K1 Ni1 O1 (I4/mmm, no. 139) was studied in r²SCAN, where its magnetization M equals 0.33 μ_B/atom.
germanium diphosphide (Cmc21, no. 36) was studied in r²SCAN, where its magnetization M equals 0.00 μ_B/atom.
Bi3 K3 Sc2 (Pmmn, no. 59) was studied in r²SCAN, where its magnetization M equals 0.00 μ_B/atom.
Al4 Cu1 Mn3 (I4/mmm, no. 139) was studied in r²SCAN (remark: the magnetic order is undecided), where its magnetization M equals 0.00 μ_B/atom.
Mn2 N1 O5 Y2 (Pmn21, no. 31) was studied in r²SCAN, where its magnetization M equals 0.00 μ_B/atom.
As2 Cd1 Sr2 (Cmc21, no. 36) was studied in r²SCAN, where its magnetization M equals 0.00 μ_B/atom.
Within r²SCAN, colquiriite-type LiCaFeF6 (remark: the magnetic order is undecided) is found to have a magnetization M of 0.00 μ_B/atom.
nickel oxide hydroxide (Pmn21, no. 31) was studied in r2SCAN+U, where its magnetization M equals 0.25 μ_B/atom.